Simulation summary

Calculations on Cs4AuAgAs2 (C2/m) with DFT-r2SCAN yield a formation enthalpy of -0.56 eV atom⁻¹. With OFR2, we obtain for intermetallic WNi3 (R-3m) a net magnetization of 0.46 μ_B/atom. With DFT-PBEsol, we obtain for C3Mg2N6Zn (C2/m) (P = 8 GPa) a static εr of 9.6. With r2SCAN-L, we obtain for intermetallic NbMnRu2 (P4/mmm) a net magnetization of 0.98 μ_B/atom. With DFT-PBEsol, we obtain for Ga5PAsSb3 (R3m) (+1.5% uniaxial strain along [11-20]) a mean atomic volume of 25.8 Å3/atom. Calculations on rubidium zinc oxide (Rb2ZnO2) (Ibam) (lattice parameters set to K2ZnO2 values) with DFT-r2SCAN (remark: without LO-TO splitting) yield a highest Γ-point phonon frequency of 532 1/cm. With GW (G0W0@HSE06), we obtain for HgSc2Se2Te2 (C2) (lattice parameters set to HgGa2Se2Te2 values) a theoretical band gap of 2.16 eV. With DFT-HSE06, we obtain for ordered Pd2Ge0.5Si0.5 (P4/mmm) a mean atomic volume of 15.8 Å3/atom. With r2SCAN+D3(BJ)-ATM, we obtain for Sr2GeO4 (P21/m) (at 2 GPa) a one-third of the trace of the high-frequency dielectric tensor of 3.134 and a mean long-wavelength refractive index of 1.770. Calculations on indium cadmium vanadium bromide (InCdVBr6) (P312) (lattice parameters set to InMnVBr6 values) with HISS yield a density of electronic states g(E) within roughly 0.2 eV on either side of the Fermi level of 0.058 states/eV per atom, a spin polarization around the Fermi energy of -76.15 % and a maximum site-projected spin moment of 2.689 μB. Calculations on intermetallic ScPtPdIn (F-43m) with DFT-r2SCAN yield a mean atomic volume of 17.4 Å3/atom. Calculations on GeSiN2O (Cm) (+0.5% biaxial strain in the (001) plane) with PBE0 yield a theoretical direct band gap of 6.254 eV. Calculations on ordered Al0.5Sc0.5N (C2/m) with DFT-HSE06 yield a theoretical direct band gap of 2.378 eV. With DFT-HSE06, we obtain for AlB2N3 (Imm2) a theoretical band gap of 4.52 eV. Calculations on ZnTiIrGa (F-43m) with DFT (LDA) yield a mean atomic volume of 13.9 Å3/atom. Calculations on yttrium lanthanum aluminum silicide (YLaAl2Si2) (P-3m1) with DFT-HSE06 yield a c33 of 100.5 GPa, a c44 of 71.53 GPa, a Voigt-Reuss-Hill Poisson ratio ν_VRH of 0.203, a polycrystalline P-wave velocity of 6.179 km/s, a polycrystalline shear wave velocity of 3.773 km/s and a Debye temperature from elastic constants of 446.7 K.